First-principles data

CsLi3Ta4O12 (Im-3); DD-r²SCANH; calculated bandgap energy 4.15 eV